## amorphous mixed oxide of indium, gallium and zinc in the atomic proportions 3:1:1, O atom (bonded to 1 In and 2 Ga; 3.74 Å from the defect) at interstitial H (charge -1; as H on metal; nearest metals In at 1.8 Å, Ga at 1.9 Å, In at 2.8 Å, In at 3.0 Å and In at 3.2 Å)
r2SCAN results
remark: not checked against measurements; a learned potential made the glass; usually not the lowest form at this charge; without the cell's charged background, about 0.2 eV higher per unit of positive charge; with the core hole its sign may differ
initial-state ΔBE(O 1s) vs. the O mean in the defect-free film: -0.09 eV
change in the atom's initial-state O 1s binding energy on introducing the defect: -0.27 eV

## amorphous In-Ga-Zn oxide (In:Ga:Zn = 4:1:1), O atom (bonded to 3 In and 1 Zn; 3.84 Å from the defect) at interstitial H (charge -1; as H on metal; nearest metals In at 1.8 Å, Zn at 2.1 Å, In at 2.6 Å, Zn at 2.8 Å and In at 3.0 Å)
r2SCAN results
remark: not checked against measurements; a learned potential made the glass; usually not the lowest form at this charge; without the cell's charged background, about 0.2 eV higher per unit of positive charge; with the core hole its sign may differ
initial-state ΔBE(O 1s) vs. the O mean in the defect-free film: 0.07 eV
change in the atom's initial-state O 1s binding energy on introducing the defect: -0.04 eV

## a-InGaO (In:Ga = 3:1), O atom (neighbours Ga at 2.01 Å (which has 5 O), In at 2.18 Å (6 O), In at 2.18 Å (5 O), In at 2.19 Å (6 O); 3.07 Å from the defect) at an O vacancy (charge +2; the missing O was bonded to 3 In and 1 Ga; nearest metals Ga at 1.9 Å, In at 2.3 Å, In at 2.5 Å, In at 2.5 Å and In at 3.4 Å)
r2SCAN results
remark: not checked against measurements; a learned potential made the glass; includes a lasting rearrangement of the glass; without the cell's charged background, about 0.2 eV higher per unit of positive charge; with the core hole its sign may differ
initial-state ΔBE(O 1s) vs. the O mean in the defect-free film: 0.21 eV
change in the atom's initial-state O 1s binding energy on introducing the defect: -0.62 eV

## In₂O₃ with an amorphous structure, O atom (bonded to 3 In; to 4 In without the defect; 3.44 Å from the defect) at an O vacancy holding one H (charge +1; as H on metal; the missing O was bonded to 4 In; nearest metals In at 1.8 Å, In at 2.6 Å, In at 2.6 Å, In at 3.6 Å and In at 3.6 Å)
r2SCAN results
remark: not checked against measurements; a learned potential made the glass; includes a lasting rearrangement of the glass; without the cell's charged background, about 0.2 eV higher per unit of positive charge; with the core hole its sign may differ
initial-state ΔBE(O 1s) vs. the O mean in the defect-free film: -0.63 eV
change in the atom's initial-state O 1s binding energy on introducing the defect: -0.77 eV

## amorphous InGaZnO4 (cooled at 3 K/ps), O atom (bonded to 2 In and 1 Ga; 3.36 Å from the defect) (the lower in shift of 2 such) at interstitial H (charge +1; as a hydroxyl; nearest metals Zn at 2.4 Å, Zn at 2.4 Å, In at 2.5 Å, Ga at 2.6 Å and Ga at 2.9 Å)
r2SCAN results
remark: not checked against measurements; a learned potential made the glass; includes a lasting rearrangement of the glass; without the cell's charged background, about 0.2 eV higher per unit of positive charge; with the core hole its sign may differ
initial-state ΔBE(O 1s) vs. the O mean in the defect-free film: -0.32 eV
change in the atom's initial-state O 1s binding energy on introducing the defect: 0.14 eV

## amorphous In-Zn oxide (In:Zn = 1:3), O atom (bonded to 4 Zn; 3.26 Å from the defect) at an O vacancy (charge 0; the missing O was bonded to 1 In and 3 Zn; nearest metals Zn at 1.8 Å, Zn at 1.8 Å, Zn at 1.8 Å, In at 2.2 Å and Zn at 3.1 Å)
r2SCAN results
remark: not checked against measurements; a learned potential made the glass; includes a lasting rearrangement of the glass; with the core hole its sign may differ
initial-state ΔBE(O 1s) vs. the O mean in the defect-free film: -0.08 eV
change in the atom's initial-state O 1s binding energy on introducing the defect: -0.03 eV

## amorphous mixed oxide of indium, gallium and zinc in the atomic proportions 3:1:2, O atom (bonded to 2 In and 1 Zn; to 3 In and 1 Zn without the defect; 2.58 Å from the defect) at an O vacancy (charge 0; the missing O was bonded to 2 In and 1 Ga; nearest metals Ga at 1.5 Å, In at 1.8 Å, In at 2.5 Å, Ga at 3.4 Å and Zn at 3.5 Å)
r2SCAN results
remark: not checked against measurements; a learned potential made the glass; with the core hole its sign may differ
initial-state ΔBE(O 1s) vs. the O mean in the defect-free film: -0.73 eV
change in the atom's initial-state O 1s binding energy on introducing the defect: -0.03 eV

## a-InZnO (In:Zn = 1:2), O atom (bonded to 1 In and 3 Zn; 2.93 Å from the defect) at interstitial H (charge -1; as a hydroxyl; nearest metals Zn at 2.4 Å, Zn at 2.5 Å, In at 2.6 Å, In at 2.6 Å and In at 2.8 Å)
r2SCAN results
remark: not checked against measurements; a learned potential made the glass; it may ionize in a larger cell; metals trap two of the electrons, and in HSE06 such forms are almost never as stable as charge +1; includes a lasting rearrangement of the glass; without the cell's charged background, about 0.2 eV higher per unit of positive charge; with the core hole its sign may differ
initial-state ΔBE(O 1s) vs. the O mean in the defect-free film: 0.11 eV
change in the atom's initial-state O 1s binding energy on introducing the defect: 0.07 eV

## amorphous mixed oxide of indium, gallium and zinc in the atomic proportions 4:2:3, O atom (neighbours Ga at 1.81 Å (which has 4 O), Zn at 1.92 Å (4 O), In at 2.23 Å (5 O); 3.45 Å from the defect) at an O vacancy (charge 0; the missing O was bonded to 2 In and 2 Zn; nearest metals In at 1.7 Å, In at 2.2 Å, Zn at 2.2 Å, Zn at 2.6 Å and In at 3.4 Å)
r2SCAN results
remark: not checked against measurements; a learned potential made the glass; with the core hole its sign may differ
initial-state ΔBE(O 1s) vs. the O mean in the defect-free film: -0.24 eV
change in the atom's initial-state O 1s binding energy on introducing the defect: -0.66 eV

## amorphous In-Zn oxide (In:Zn = 1:1), O atom (bonded to 2 In and 2 Zn; 3.20 Å from the defect) at an O vacancy holding one H (charge +1; as H on metal; the missing O was bonded to 4 In; nearest metals In at 2.1 Å, In at 2.1 Å, In at 2.4 Å, In at 2.5 Å and In at 3.6 Å)
r2SCAN results
remark: not checked against measurements; a learned potential made the glass; without the cell's charged background, about 0.2 eV higher per unit of positive charge; with the core hole its sign may differ
initial-state ΔBE(O 1s) vs. the O mean in the defect-free film: 0.29 eV
change in the atom's initial-state O 1s binding energy on introducing the defect: 0.05 eV

## a-GaZnO (Ga:Zn = 1:2), O atom (bonded to 3 Ga; to 3 Ga and 1 Zn without the defect; 2.54 Å from the defect) at an O vacancy holding one H (charge -1; as H on metal; the missing O was bonded to 2 Ga and 1 Zn; nearest metals Ga at 1.6 Å, Ga at 1.7 Å, Zn at 2.1 Å, Zn at 2.6 Å and Zn at 3.5 Å)
r2SCAN results
remark: not checked against measurements; a learned potential made the glass; metals trap two of the electrons, and in HSE06 such forms are almost never as stable as charge +1; without the cell's charged background, about 0.2 eV higher per unit of positive charge; with the core hole its sign may differ
initial-state ΔBE(O 1s) vs. the O mean in the defect-free film: 0.33 eV
change in the atom's initial-state O 1s binding energy on introducing the defect: -0.32 eV

## amorphous In-Zn oxide (In:Zn = 1:5), O atom (bonded to 2 In and 2 Zn; 3.27 Å from the defect) at an O vacancy holding one H (charge +1; as H on metal; the missing O was bonded to 3 In; nearest metals In at 2.1 Å, In at 2.2 Å, In at 2.9 Å, In at 3.5 Å and Zn at 3.6 Å)
r2SCAN results
remark: not checked against measurements; a learned potential made the glass; without the cell's charged background, about 0.2 eV higher per unit of positive charge; with the core hole its sign may differ
initial-state ΔBE(O 1s) vs. the O mean in the defect-free film: 0.18 eV
change in the atom's initial-state O 1s binding energy on introducing the defect: 0.07 eV

## amorphous mixed oxide of indium, gallium and zinc in the atomic proportions 1:2:1, O atom (bonded to 2 In and 1 Ga; 2.63 Å from the defect) at interstitial H (charge -1; as H on metal; nearest metals Zn at 1.6 Å, In at 1.9 Å, Ga at 2.8 Å, In at 2.9 Å and In at 2.9 Å)
r2SCAN results
remark: not checked against measurements; a learned potential made the glass; usually not the lowest form at this charge; without the cell's charged background, about 0.2 eV higher per unit of positive charge; with the core hole its sign may differ
initial-state ΔBE(O 1s) vs. the O mean in the defect-free film: -0.46 eV
change in the atom's initial-state O 1s binding energy on introducing the defect: -0.07 eV

## amorphous In-Ga-Zn oxide (In:Ga:Zn = 1:4:1), O atom (bonded to 2 In, 1 Ga and 1 Zn; 3.30 Å from the defect) at an O vacancy holding one H (charge +1; as H on metal; the missing O was bonded to 3 Ga; nearest metals Ga at 1.8 Å, Ga at 2.0 Å, Ga at 2.2 Å, Ga at 3.1 Å and Zn at 3.1 Å)
r2SCAN results
remark: not checked against measurements; a learned potential made the glass; without the cell's charged background, about 0.2 eV higher per unit of positive charge; with the core hole its sign may differ
initial-state ΔBE(O 1s) vs. the O mean in the defect-free film: 0.24 eV
change in the atom's initial-state O 1s binding energy on introducing the defect: 0.00 eV

## amorphous In-Ga-Zn oxide (In:Ga:Zn = 1:1:2), O atom (bonded to 1 In and 2 Ga; to 1 In, 2 Ga and 1 Zn without the defect; 3.00 Å from the defect) at interstitial H (charge +1; as a hydroxyl; nearest metals Zn at 2.3 Å, Zn at 2.6 Å, Zn at 2.6 Å, In at 2.7 Å and In at 2.8 Å)
r2SCAN results
remark: not checked against measurements; a learned potential made the glass; without the cell's charged background, about 0.2 eV higher per unit of positive charge; with the core hole its sign may differ
initial-state ΔBE(O 1s) vs. the O mean in the defect-free film: 0.37 eV
change in the atom's initial-state O 1s binding energy on introducing the defect: -0.16 eV

## amorphous mixed oxide of indium, gallium and zinc in the atomic proportions 1:1:4, O atom (bonded to 1 In and 2 Ga; 3.02 Å from the defect) at an O vacancy holding one H (charge +1; as H on metal; the missing O was bonded to 1 Ga and 2 Zn; nearest metals Zn at 1.9 Å, Ga at 1.9 Å, Zn at 2.3 Å, Zn at 3.5 Å and In at 3.6 Å)
r2SCAN results
remark: not checked against measurements; a learned potential made the glass; without the cell's charged background, about 0.2 eV higher per unit of positive charge; with the core hole its sign may differ
initial-state ΔBE(O 1s) vs. the O mean in the defect-free film: 0.10 eV
change in the atom's initial-state O 1s binding energy on introducing the defect: 0.20 eV

## Ga₂O₃ with an amorphous structure, O atom (bonded to 3 Ga; 3.45 Å from the defect) at an O vacancy holding one H (charge +1; as H on metal; the missing O was bonded to 3 Ga; nearest metals Ga at 1.9 Å, Ga at 2.2 Å, Ga at 2.3 Å, Ga at 3.3 Å and Ga at 3.7 Å)
r2SCAN results
remark: not checked against measurements; a learned potential made the glass; without the cell's charged background, about 0.2 eV higher per unit of positive charge; with the core hole its sign may differ
initial-state ΔBE(O 1s) vs. the O mean in the defect-free film: -0.50 eV
change in the atom's initial-state O 1s binding energy on introducing the defect: 0.03 eV

## amorphous mixed oxide of indium, gallium and zinc in the atomic proportions 2:3:1, O atom (bonded to 4 In; 3.19 Å from the defect) at interstitial H (charge -1; as a hydroxyl; nearest metals Ga at 2.3 Å, Ga at 2.4 Å, Ga at 2.5 Å, In at 2.5 Å and In at 2.8 Å)
r2SCAN results
remark: not checked against measurements; a learned potential made the glass; it may ionize in a larger cell; metals trap two of the electrons, and in HSE06 such forms are almost never as stable as charge +1; without the cell's charged background, about 0.2 eV higher per unit of positive charge; with the core hole its sign may differ
initial-state ΔBE(O 1s) vs. the O mean in the defect-free film: -0.16 eV
change in the atom's initial-state O 1s binding energy on introducing the defect: -0.20 eV

## amorphous mixed oxide of indium, gallium and zinc in the atomic proportions 2:2:1, O atom (neighbours Ga at 1.97 Å (which has 5 O), In at 2.17 Å (5 O), In at 2.32 Å (5 O), In at 2.33 Å (5 O)), defect-free, melt-quenched sample 6
r2SCAN results
remark: not checked against measurements; a learned potential made the glass
initial-state ΔBE(O 1s) vs. the O mean in the defect-free film: 0.25 eV

## amorphous mixed oxide of indium, gallium and zinc in the atomic proportions 2:1:1, O atom (bonded to 1 In and 3 Zn; 3.12 Å from the defect) at an O vacancy (charge 0; the missing O was bonded to 1 In, 1 Ga and 2 Zn; nearest metals In at 1.5 Å, Ga at 1.8 Å, Zn at 1.8 Å, Zn at 2.8 Å and Ga at 3.7 Å)
r2SCAN results
remark: not checked against measurements; a learned potential made the glass; with the core hole its sign may differ
initial-state ΔBE(O 1s) vs. the O mean in the defect-free film: -0.02 eV
change in the atom's initial-state O 1s binding energy on introducing the defect: -0.11 eV